Relaxed structures from a DFT study of interstitial C near the interface of SiO2 on the polar faces of 4H-SiC (model 3)

They can include metastable forms and reference structures, such as a clean host or a free molecule. Learned potentials proposed many of the starting structures, and made any amorphous part.

A periodic cell (C92H8O62Si119, charge +2), relaxed in r2SCAN:
281
Lattice="11.0972 0 0 -0.4268 11.089 0 -0.2774 0.1456 26.3739" pbc="T T T"
C 8.002 0.785 0.637
C 4.095 4.495 0.62
C 3.269 7.482 0.572
C 5.51 9.679 0.607
C 0.034 0.048 0.728
C 5.007 1.531 0.697
C 10.116 3.012 0.716
C 7.103 3.757 0.678
C 1.141 5.221 0.744
C 6.305 6.711 0.742
C 1.949 2.186 0.759
C 9.288 5.961 0.785
C 0.326 8.167 0.788
C 8.514 8.982 0.819
C 2.407 10.406 0.827
Si 9.78 1.264 1.267
Si 6.704 2.033 1.322
Si 3.696 2.756 1.26
Si 0.716 3.5 1.341
Si 8.834 4.24 1.319
Si 5.826 4.988 1.314
Si 2.848 5.739 1.28
Si 8.025 7.198 1.344
Si 5.005 7.941 1.276
Si 4.168 10.895 1.28
Si -0.114 6.452 1.375
Si 2.021 8.654 1.372
Si 10.233 9.442 1.414
Si 7.174 10.176 1.355
Si 1.618 0.543 1.619
C 9.722 1.27 3.184
C 6.723 2.016 3.196
C 3.718 2.758 3.174
C 0.742 3.495 3.229
C 8.847 4.232 3.209
C 5.853 4.981 3.194
C 2.879 5.731 3.182
C 8.014 7.213 3.224
C 5.009 7.949 3.173
C 7.16 10.162 3.22
C 4.168 10.884 3.187
C -0.101 6.455 3.252
C 2.039 8.661 3.255
C 10.178 9.422 3.283
C 1.612 0.537 3.406
Si 8.437 2.506 3.838
Si 5.432 3.255 3.829
Si 2.454 3.999 3.839
Si 7.574 5.472 3.842
Si 4.58 6.218 3.832
Si 6.723 8.428 3.845
Si 6.298 0.293 3.851
Si 3.341 1.044 3.892
Si 0.31 1.788 3.907
Si 10.561 4.732 3.866
Si 1.606 6.941 3.88
Si 9.725 7.691 3.885
Si 3.741 9.166 3.86
Si 8.879 10.647 3.871
Si 0.768 9.88 3.951
C 6.305 0.288 5.741
C 8.441 2.505 5.734
C 5.448 3.251 5.724
C 2.467 3.995 5.74
C 7.582 5.469 5.735
C 4.592 6.215 5.729
C 6.726 8.423 5.738
C 3.335 1.038 5.775
C 0.325 1.78 5.786
C 10.576 4.732 5.757
C 1.616 6.945 5.769
C 9.724 7.688 5.773
C 3.746 9.167 5.755
C 0.768 9.893 5.821
C 8.872 10.641 5.761
Si 1.617 0.545 6.414
Si 9.718 1.277 6.39
Si 6.729 2.016 6.359
Si 3.747 2.767 6.38
Si 0.763 3.507 6.394
Si 8.868 4.236 6.366
Si 5.871 4.98 6.359
Si 2.894 5.716 6.386
Si -0.09 6.457 6.399
Si 8.012 7.193 6.375
Si 5.021 7.931 6.38
Si 2.049 8.662 6.42
Si 10.149 9.408 6.418
Si 7.161 10.142 6.377
Si 4.178 10.886 6.393
C 6.731 2.011 8.242
C 8.882 4.239 8.248
C 5.873 4.978 8.248
C 1.619 0.545 8.307
C 9.728 1.272 8.265
C 3.746 2.763 8.264
C 0.774 3.504 8.284
C 2.897 5.716 8.28
C -0.078 6.465 8.289
C 8.023 7.193 8.26
C 5.022 7.925 8.271
C 2.051 8.666 8.31
C 10.158 9.41 8.309
C 7.168 10.131 8.265
C 4.175 10.882 8.276
Si -0.094 0.049 8.938
Si 8.021 0.774 8.871
Si 5.016 1.526 8.887
Si 2.053 2.273 8.933
Si 10.159 2.995 8.886
Si 7.167 3.745 8.85
Si 4.165 4.48 8.906
Si 1.195 5.23 8.927
Si 9.311 5.97 8.893
Si 6.319 6.704 8.885
Si 3.322 7.429 8.941
Si 8.456 8.905 8.927
Si 5.457 9.647 8.9
Si 2.472 10.392 8.933
Si 0.346 8.186 8.954
C 8.019 0.761 10.745
C 7.177 3.747 10.719
C 5.011 1.523 10.777
C 2.061 2.277 10.847
C 10.166 2.985 10.768
C 4.162 4.478 10.807
C 1.197 5.231 10.833
C 9.335 5.973 10.781
C 6.332 6.705 10.77
C 8.474 8.893 10.841
C 5.459 9.637 10.792
C 2.474 10.395 10.834
C 3.32 7.423 10.861
C 0.361 8.197 10.876
C -0.522 11.143 10.85
Si 6.74 2.013 11.299
Si 8.898 4.238 11.327
Si 5.889 4.976 11.333
Si 9.687 1.284 11.43
Si 0.759 3.506 11.431
Si 5.042 7.907 11.425
Si 7.175 10.127 11.391
Si 4.189 10.879 11.416
Si 1.623 0.548 11.457
Si 3.776 2.766 11.49
Si 2.892 5.692 11.504
Si -0.066 6.469 11.476
Si 8.041 7.149 11.45
Si 2.072 8.687 11.517
Si 10.174 9.422 11.511
C 6.74 1.994 13.115
C 8.931 4.248 13.156
C 5.875 4.98 13.157
C 1.626 0.577 13.348
C 0.733 3.511 13.318
C 5.056 7.872 13.319
C 7.173 10.104 13.269
C 4.218 10.874 13.314
C 9.639 1.292 13.36
C -0.038 6.481 13.398
C 8.05 7.103 13.387
C 3.811 2.767 13.49
C 2.89 5.671 13.486
C 2.11 8.715 13.47
C 10.189 9.441 13.467
Si 6.358 0.325 13.773
Si 0.262 1.788 13.859
Si 8.312 2.646 13.875
Si 5.667 3.291 13.914
Si 10.542 4.758 13.903
Si 7.561 5.26 13.9
Si 4.66 6.126 13.92
Si 6.774 8.353 13.866
Si 3.376 1.008 13.952
Si 9.742 7.675 14.027
Si 3.886 9.155 14.014
Si 8.831 10.64 13.962
Si 2.408 3.907 14.076
Si 1.666 6.99 14.067
Si 0.823 9.979 14.085
C 7.19 3.72 15.135
O 6.526 0.524 15.405
O 0.099 1.855 15.477
O 10.26 4.846 15.545
O 4.9 5.909 15.549
H 9.734 7.66 15.512
O 6.772 8.312 15.506
O 3.411 0.793 15.582
O 8.572 10.61 15.62
O 2.062 3.629 15.721
O 1.748 7.194 15.716
O 4.276 9.142 15.669
O 0.989 10.218 15.75
H 7.206 3.744 16.221
Si 7.238 11.055 16.391
Si 1.014 2.639 16.544
Si 5.615 8.752 16.54
Si 2.361 0.14 16.629
Si 10.547 4.887 17.127
Si 4.735 6.05 17.14
O 8.112 1.255 17.324
Si 1.858 6.788 17.273
O 6.387 9.998 17.333
O 1.696 1.437 17.378
O -0.011 3.412 17.544
O 0.627 5.849 17.595
O 3.199 5.957 17.558
O 5.325 7.519 17.559
O 4.894 1.243 17.805
O 2.664 10.52 17.892
O 5.405 4.808 17.964
O 9.34 5.481 18.047
C 5.822 1.169 18.423
O 1.806 7.899 18.459
Si 7.674 1.813 18.728
O 7.193 3.301 18.999
Si 5.801 4.137 19.368
Si 9.616 6.3 19.444
O 10.485 7.682 19.421
Si 2.588 10.53 19.507
Si 0.879 8.241 19.753
O 8.527 1.169 19.88
O 8.153 6.751 19.944
O 4.84 2.988 20.026
O 3.897 9.672 19.983
O 1.175 9.846 19.952
O 3.205 0.921 20.19
O 10.336 5.229 20.447
O 6.044 5.271 20.463
O 5.897 7.955 20.538
Si 6.814 6.659 20.808
Si 3.929 2.081 21.061
Si 4.727 8.894 21.127
O 1.255 7.621 21.212
Si 8.825 1.548 21.435
O 9.246 3.085 21.547
O 2.909 3.023 21.845
Si 10.233 4.362 21.801
O 10.012 0.624 21.979
O 3.744 7.979 21.996
O 2.581 5.624 22.109
O 5.457 10.026 22.062
O 7.435 1.147 22.179
O 4.865 1.369 22.213
Si 2.358 7.213 22.316
O 0.563 3.925 22.413
O 7.187 6.554 22.373
Si 6.082 0.415 22.625
Si 2.148 4.179 22.681
O 9.506 5.259 22.913
O 8.811 9.599 23.257
Si 9.537 11.031 23.437
Si 8.21 5.992 23.476
O 1.973 7.575 23.881
O -0.094 11.085 24.079
O 2.563 4.176 24.259
O 8.753 7.254 24.314
O 9.017 0.796 24.435
Si 8.142 8.715 24.436
O 5.866 11.195 24.36
O 7.477 5.063 24.536
O 6.52 8.699 24.491
O 7.192 2.491 24.623
O 5.137 3.954 24.636
O 3.98 9.039 24.615
O 4.041 6.337 24.729
Si 3.149 7.676 25.048
Si 3.826 4.765 25.13
Si 7.643 1.075 25.196
Si 6.644 3.887 25.223
Si 5.365 9.634 25.152
Si 0.841 0.4 25.562
O 1.378 1.968 25.706
O 8.579 9.434 25.796
O 1.756 10.541 25.767
H 4.717 1.679 25.972
H 9.89 3.195 25.992
H 0.811 5.364 26.02
H 6.055 6.829 26.021
H 9.061 6.121 26.072
H 0.049 8.322 26.064

A periodic cell (C92H8O62Si119), relaxed in r2SCAN:
281
Lattice="11.0972 0 0 -0.4268 11.089 0 -0.2774 0.1456 26.3739" pbc="T T T"
C 4.134 4.514 0.589
C 3.253 7.503 0.583
C 0.015 0.062 0.73
C 8.012 0.79 0.663
C 5.018 1.534 0.688
C 1.946 2.195 0.732
C 10.118 3.02 0.725
C 7.135 3.761 0.712
C 1.145 5.23 0.731
C 5.492 9.646 0.668
C 9.288 5.981 0.801
C 6.303 6.713 0.758
C 0.32 8.182 0.781
C 8.494 8.97 0.804
C 2.393 10.422 0.82
Si 3.707 2.765 1.211
Si 2.859 5.751 1.246
Si 9.753 1.272 1.262
Si 6.724 2.027 1.315
Si 0.715 3.507 1.324
Si 8.847 4.251 1.331
Si 5.848 4.987 1.31
Si 4.997 7.946 1.293
Si 4.171 10.892 1.265
Si -0.112 6.467 1.363
Si 8.016 7.208 1.354
Si 2.011 8.672 1.367
Si 10.21 9.453 1.389
Si 7.161 10.182 1.351
Si 1.608 0.555 1.6
C 3.712 2.772 3.146
C 9.715 1.284 3.188
C 6.715 2.025 3.198
C 0.737 3.508 3.217
C 8.848 4.246 3.219
C 5.85 4.988 3.195
C 2.876 5.739 3.163
C -0.105 6.469 3.245
C 8.003 7.221 3.233
C 4.997 7.948 3.189
C 7.154 10.166 3.225
C 4.155 10.896 3.183
C 2.026 8.677 3.251
C 10.162 9.434 3.268
C 1.601 0.553 3.391
Si 6.289 0.302 3.837
Si 8.428 2.516 3.831
Si 5.425 3.263 3.812
Si 2.449 4.01 3.814
Si 7.567 5.481 3.838
Si 4.572 6.223 3.824
Si 6.71 8.439 3.842
Si 3.73 9.178 3.85
Si 3.331 1.058 3.868
Si 0.299 1.802 3.892
Si 10.558 4.745 3.856
Si 1.602 6.953 3.861
Si 9.715 7.705 3.871
Si 0.753 9.896 3.931
Si 8.866 10.66 3.86
C 6.29 0.301 5.731
C 8.426 2.52 5.729
C 5.432 3.265 5.711
C 2.453 4.01 5.72
C 10.564 4.749 5.748
C 7.568 5.483 5.731
C 4.577 6.226 5.721
C 6.71 8.437 5.735
C 3.729 9.183 5.745
C 3.319 1.055 5.757
C 0.31 1.797 5.773
C 1.603 6.96 5.753
C 9.71 7.705 5.761
C 0.75 9.911 5.805
C 8.857 10.656 5.753
Si 6.713 2.03 6.342
Si 5.855 4.993 6.343
Si 1.601 0.563 6.393
Si 9.703 1.293 6.374
Si 3.731 2.783 6.359
Si 0.749 3.523 6.375
Si 8.854 4.252 6.351
Si 2.878 5.73 6.367
Si -0.104 6.475 6.38
Si 7.997 7.209 6.361
Si 5.003 7.946 6.364
Si 2.031 8.68 6.399
Si 10.133 9.425 6.402
Si 7.145 10.157 6.362
Si 4.161 10.904 6.373
C 9.707 1.291 8.249
C 6.71 2.029 8.225
C 3.725 2.783 8.242
C 8.862 4.259 8.232
C 5.853 4.996 8.23
C 8.003 7.213 8.244
C 7.147 10.151 8.249
C 1.597 0.565 8.287
C 0.752 3.524 8.263
C 2.874 5.735 8.257
C -0.1 6.487 8.269
C 5 7.944 8.252
C 2.026 8.687 8.288
C 10.135 9.43 8.292
C 4.153 10.903 8.256
Si 7.146 3.764 8.831
Si 10.98 0.069 8.919
Si 7.998 0.793 8.854
Si 4.994 1.546 8.867
Si 2.031 2.295 8.908
Si 10.137 3.015 8.866
Si 4.143 4.5 8.881
Si 1.171 5.251 8.902
Si 9.29 5.991 8.874
Si 6.297 6.723 8.864
Si 3.297 7.451 8.914
Si 0.321 8.207 8.936
Si 8.433 8.926 8.911
Si 5.434 9.668 8.879
Si 2.449 10.414 8.91
C 7.991 0.783 10.725
C 10.137 3.007 10.744
C 7.15 3.767 10.695
C 6.305 6.728 10.743
C 10.973 0.079 10.827
C 4.984 1.546 10.753
C 2.034 2.304 10.815
C 4.134 4.503 10.775
C 1.164 5.258 10.799
C 9.307 5.997 10.76
C 3.289 7.449 10.824
C 8.443 8.918 10.822
C 5.432 9.663 10.764
C 2.447 10.421 10.805
C 0.329 8.224 10.856
Si 6.711 2.034 11.282
Si 8.869 4.261 11.306
Si 5.863 4.999 11.305
Si 1.595 0.576 11.425
Si 9.656 1.307 11.413
Si 0.729 3.533 11.399
Si 8.012 7.173 11.43
Si 5.011 7.934 11.391
Si 7.144 10.152 11.38
Si 4.163 10.901 11.394
Si 3.75 2.793 11.46
Si 2.858 5.72 11.464
Si -0.097 6.494 11.456
Si 2.043 8.713 11.488
Si 10.137 9.45 11.497
C 6.706 2.015 13.093
C 8.896 4.274 13.129
C 5.845 5.006 13.122
C 1.594 0.611 13.306
C 9.604 1.318 13.335
C 0.7 3.544 13.276
C 5.016 7.901 13.267
C 7.133 10.13 13.251
C 4.186 10.897 13.284
C 3.781 2.8 13.443
C 2.848 5.703 13.417
C -0.073 6.51 13.377
C 8.016 7.129 13.356
C 2.074 8.746 13.427
C 10.142 9.476 13.449
Si 6.321 0.35 13.777
Si 0.227 1.822 13.819
Si 6.73 8.374 13.842
Si 3.35 1.04 13.906
Si 8.275 2.672 13.855
Si 5.639 3.32 13.89
Si 10.504 4.783 13.879
Si 7.526 5.287 13.878
Si 4.614 6.157 13.854
Si 2.381 3.945 14.02
Si 1.637 7.023 14.034
Si 9.703 7.705 14.005
Si 3.852 9.175 13.993
Si 0.782 10.012 14.034
Si 8.775 10.678 13.976
C 7.157 3.748 15.107
O 6.461 0.56 15.394
O 0.068 1.924 15.43
O 3.398 0.838 15.532
O 10.205 4.856 15.514
O 4.778 5.93 15.463
H 9.694 7.684 15.488
O 6.701 8.285 15.46
O 4.225 9.133 15.636
O 8.483 10.688 15.612
O 2.048 3.689 15.658
O 1.758 7.24 15.671
O 0.94 10.273 15.681
H 7.164 3.738 16.192
Si 7.14 11.099 16.443
Si 2.318 0.201 16.546
Si 1.001 2.704 16.486
Si 5.566 8.744 16.536
Si 10.524 4.906 17.096
Si 4.699 6.043 17.062
Si 1.835 6.846 17.242
O 1.668 1.495 17.296
O 6.355 9.949 17.284
O 7.961 1.192 17.456
O 0.022 3.465 17.51
O 0.579 5.922 17.492
O 3.172 6.015 17.549
O 5.361 7.453 17.489
O 5.426 4.777 17.731
O 2.516 10.58 17.836
O 9.346 5.415 18.079
O 1.709 7.957 18.418
Si 7.601 1.635 18.945
O 6.982 3.127 18.971
Si 5.651 4.023 19.134
Si 2.114 10.767 19.381
O 4.402 3.065 19.505
Si 9.695 6.101 19.528
O 10.446 7.55 19.517
C 4.289 9.242 19.543
O 6.562 0.595 19.649
Si 0.783 8.282 19.719
O 0.766 9.929 19.744
O 8.972 1.654 19.805
O 2.644 1.152 20.034
O 8.255 6.315 20.178
O 3.336 9.939 20.157
O 5.855 5.139 20.288
O 10.59 5.052 20.408
Si 3.737 2.176 20.688
Si 6.879 6.175 20.975
O 6.29 7.653 21.104
Si 6.236 0.538 21.25
O 1.393 7.829 21.159
Si 5.077 8.699 21.184
Si 8.971 1.711 21.414
O 4.86 1.337 21.497
O 3.074 3.161 21.758
O 5.678 10.105 21.783
O 9.389 3.185 21.899
Si 10.458 4.395 21.884
O 10.008 0.628 22.002
O 7.478 1.323 21.953
O 2.599 5.747 22.102
O 3.89 8.034 22.07
Si 2.445 7.348 22.296
O 0.754 3.911 22.517
O 7.21 5.626 22.454
Si 2.328 4.256 22.655
O 9.865 5.524 22.872
O 8.712 9.595 23.268
Si 8.411 5.746 23.507
Si 9.436 11.035 23.451
O 1.975 7.689 23.848
O -0.182 11.039 24.104
O 2.834 4.186 24.204
O 8.527 7.184 24.199
O 8.958 0.833 24.448
Si 8.002 8.669 24.391
O 6.394 8.593 24.508
O 5.449 4.398 24.617
O 6.974 2.395 24.686
O 8.112 4.692 24.678
O 4.032 6.477 24.74
O 3.912 9.166 24.684
O 5.93 11.08 24.653
Si 3.118 7.788 25.046
Si 3.995 4.896 25.105
Si 7.532 0.986 25.189
Si 6.836 3.878 25.247
Si 5.354 9.667 25.189
Si 0.793 0.406 25.546
O 1.342 1.979 25.685
O 8.53 9.332 25.765
O 1.714 10.556 25.77
H 4.76 1.662 25.963
H 9.867 3.203 26.002
H 0.808 5.371 26.006
H 6.048 6.856 26.037
H 9.044 6.145 26.089
H 0.045 8.338 26.057

A periodic cell (C92H8O62Si119, charge +1, net moment 1 μB), relaxed in r2SCAN:
281
Lattice="11.0972 0 0 -0.4268 11.089 0 -0.2774 0.1456 26.3739" pbc="T T T"
C 4.138 4.516 0.593
C 3.257 7.505 0.591
C 0.019 0.062 0.733
C 8.014 0.79 0.669
C 5.022 1.534 0.691
C 1.951 2.196 0.736
C 10.122 3.02 0.729
C 7.139 3.762 0.716
C 1.148 5.23 0.736
C 5.499 9.644 0.67
C 9.292 5.979 0.808
C 6.307 6.714 0.759
C 0.322 8.182 0.786
C 8.496 8.977 0.817
C 2.397 10.421 0.822
Si 3.71 2.764 1.219
Si 9.758 1.272 1.269
Si 6.726 2.028 1.323
Si 0.719 3.506 1.329
Si 8.851 4.25 1.339
Si 5.854 4.988 1.318
Si 2.86 5.75 1.256
Si 5.004 7.945 1.302
Si 4.174 10.892 1.269
Si -0.109 6.466 1.372
Si 8.021 7.208 1.359
Si 2.012 8.674 1.377
Si 10.216 9.453 1.397
Si 7.164 10.184 1.366
Si 1.612 0.556 1.605
C 9.719 1.282 3.193
C 6.718 2.024 3.204
C 3.715 2.771 3.15
C 0.74 3.506 3.222
C 8.852 4.244 3.225
C 5.854 4.988 3.2
C 2.879 5.738 3.167
C 8.007 7.22 3.236
C 5 7.947 3.194
C 7.156 10.166 3.235
C 4.159 10.894 3.185
C -0.102 6.467 3.251
C 2.029 8.676 3.257
C 10.166 9.433 3.273
C 1.604 0.551 3.395
Si 6.291 0.302 3.845
Si 8.432 2.515 3.838
Si 5.428 3.262 3.818
Si 2.452 4.008 3.819
Si 7.571 5.48 3.844
Si 4.576 6.221 3.83
Si 6.714 8.437 3.849
Si 3.335 1.056 3.872
Si 0.302 1.8 3.898
Si 10.561 4.743 3.862
Si 1.605 6.951 3.867
Si 9.719 7.703 3.877
Si 3.734 9.177 3.855
Si 0.757 9.895 3.937
Si 8.87 10.659 3.867
C 6.293 0.299 5.737
C 8.43 2.517 5.734
C 5.435 3.262 5.716
C 2.456 4.007 5.725
C 7.571 5.481 5.736
C 4.58 6.223 5.726
C 6.714 8.434 5.74
C 3.733 9.18 5.75
C 3.322 1.052 5.761
C 0.313 1.794 5.778
C 10.567 4.746 5.753
C 1.606 6.957 5.758
C 9.713 7.702 5.766
C 0.753 9.908 5.81
C 8.861 10.653 5.759
Si 6.716 2.028 6.347
Si 5.859 4.99 6.348
Si 1.604 0.56 6.396
Si 9.706 1.29 6.379
Si 3.734 2.78 6.363
Si 0.752 3.52 6.38
Si 8.858 4.248 6.357
Si 2.881 5.727 6.37
Si -0.101 6.471 6.385
Si 8.001 7.206 6.366
Si 5.007 7.942 6.367
Si 2.034 8.677 6.403
Si 10.136 9.422 6.407
Si 7.149 10.155 6.367
Si 4.164 10.901 6.377
C 6.715 2.025 8.23
C 3.728 2.779 8.246
C 8.865 4.254 8.239
C 5.856 4.991 8.235
C 1.599 0.561 8.291
C 9.71 1.286 8.255
C 0.755 3.519 8.27
C 2.877 5.73 8.262
C -0.097 6.481 8.275
C 8.007 7.208 8.25
C 5.004 7.939 8.256
C 2.029 8.681 8.293
C 10.138 9.426 8.297
C 7.15 10.147 8.254
C 4.156 10.898 8.259
Si 7.149 3.759 8.836
Si 10.982 0.064 8.922
Si 8.002 0.789 8.859
Si 4.998 1.543 8.867
Si 2.034 2.29 8.911
Si 10.14 3.01 8.872
Si 4.147 4.496 8.883
Si 1.174 5.245 8.907
Si 9.293 5.985 8.878
Si 6.301 6.718 8.866
Si 3.3 7.445 8.915
Si 0.323 8.202 8.937
Si 8.435 8.921 8.913
Si 5.438 9.664 8.879
Si 2.451 10.409 8.909
C 7.994 0.777 10.733
C 7.153 3.763 10.703
C 6.309 6.722 10.747
C 10.975 0.072 10.834
C 4.988 1.542 10.753
C 2.038 2.297 10.821
C 10.141 3 10.754
C 4.138 4.498 10.78
C 1.168 5.25 10.808
C 9.31 5.989 10.766
C 3.292 7.441 10.827
C 8.445 8.911 10.827
C 5.435 9.657 10.766
C 2.448 10.414 10.806
C 0.329 8.216 10.859
Si 6.714 2.029 11.283
Si 8.873 4.254 11.311
Si 5.866 4.994 11.31
Si 1.598 0.568 11.425
Si 9.659 1.3 11.42
Si 0.733 3.525 11.405
Si 8.016 7.166 11.43
Si 5.015 7.928 11.386
Si 7.146 10.145 11.381
Si 4.165 10.898 11.384
Si 3.754 2.788 11.457
Si 2.862 5.712 11.466
Si -0.094 6.486 11.458
Si 2.043 8.704 11.48
Si 10.139 9.443 11.498
C 6.709 2.009 13.097
C 8.9 4.266 13.138
C 5.846 5.001 13.133
C 1.597 0.601 13.312
C 0.706 3.532 13.29
C 5.018 7.896 13.266
C 7.132 10.12 13.258
C 4.186 10.893 13.275
C 9.606 1.309 13.352
C 3.786 2.794 13.441
C 2.854 5.694 13.431
C -0.07 6.499 13.386
C 8.02 7.12 13.36
C 2.074 8.734 13.421
C 10.143 9.466 13.458
Si 6.32 0.344 13.771
Si 0.231 1.811 13.829
Si 6.734 8.362 13.835
Si 3.355 1.037 13.892
Si 8.277 2.665 13.862
Si 5.641 3.312 13.892
Si 10.509 4.771 13.883
Si 7.53 5.279 13.884
Si 4.617 6.156 13.859
Si 2.389 3.932 14.024
Si 1.64 7.013 14.031
Si 9.706 7.695 14.009
Si 3.846 9.173 13.962
Si 0.786 9.997 14.024
Si 8.774 10.666 13.983
C 7.157 3.74 15.116
O 6.449 0.553 15.394
O 0.092 1.897 15.448
O 3.41 0.851 15.527
O 10.222 4.83 15.527
O 4.79 5.973 15.484
H 9.694 7.672 15.495
O 6.697 8.252 15.465
O 4.209 9.15 15.611
O 8.465 10.659 15.624
O 2.074 3.658 15.672
O 1.764 7.235 15.677
O 0.965 10.243 15.683
H 7.168 3.731 16.201
Si 7.12 11.085 16.439
Si 2.338 0.184 16.514
Si 1.025 2.682 16.497
Si 5.546 8.745 16.484
Si 10.536 4.887 17.103
Si 4.67 6.072 17.076
Si 1.827 6.834 17.238
O 1.669 1.446 17.318
O 6.295 9.946 17.281
O 7.951 1.16 17.468
O 0.073 3.463 17.532
O 0.546 5.954 17.514
O 5.225 7.54 17.525
O 3.143 5.971 17.558
O 5.452 4.853 17.772
O 2.567 10.577 17.829
O 9.351 5.371 18.099
O 1.751 7.958 18.428
Si 7.59 1.622 18.945
O 6.962 3.108 18.958
Si 5.659 4.036 19.138
Si 2.006 10.861 19.304
O 4.397 3.083 19.501
Si 9.718 6.079 19.529
O 10.463 7.539 19.52
O 6.545 0.579 19.663
Si 0.788 8.282 19.704
O 0.741 9.945 19.695
O 8.951 1.647 19.816
C 4.2 9.282 19.772
O 2.617 1.186 20.023
O 3.28 9.993 20.14
O 8.279 6.311 20.187
O 5.885 5.108 20.333
O 10.617 5.051 20.424
Si 3.724 2.211 20.686
Si 6.907 6.168 20.976
O 6.284 7.66 20.995
O 1.434 7.907 21.153
Si 6.23 0.569 21.263
Si 5.129 8.674 21.332
Si 8.962 1.722 21.426
O 4.818 1.311 21.478
O 3.064 3.186 21.754
O 5.671 10.117 21.8
O 9.368 3.202 21.894
Si 10.453 4.398 21.9
O 9.994 0.635 22.007
O 7.457 1.35 21.963
O 2.54 5.758 22.104
O 3.894 8.011 22.086
Si 2.412 7.351 22.326
O 0.738 3.894 22.541
O 7.2 5.732 22.489
Si 2.307 4.26 22.677
O 9.856 5.54 22.866
O 8.714 9.602 23.27
Si 8.419 5.776 23.537
Si 9.437 11.044 23.464
O 1.966 7.718 23.86
O -0.178 11.049 24.104
O 2.837 4.189 24.207
O 8.566 7.202 24.243
O 8.953 0.849 24.443
Si 8.011 8.682 24.406
O 6.395 8.594 24.467
O 5.451 4.409 24.615
O 5.938 11.076 24.648
O 6.965 2.396 24.689
O 8.106 4.692 24.668
O 4.01 6.478 24.726
O 3.925 9.159 24.675
Si 3.998 4.9 25.118
Si 3.118 7.796 25.071
Si 7.531 0.99 25.202
Si 5.365 9.665 25.197
Si 6.833 3.879 25.255
Si 0.798 0.406 25.553
O 1.351 1.977 25.687
O 8.501 9.369 25.773
O 1.717 10.55 25.769
H 4.764 1.664 25.967
H 9.87 3.201 26.006
H 0.81 5.371 26.011
H 6.051 6.855 26.037
H 9.054 6.141 26.097
H 0.047 8.337 26.062
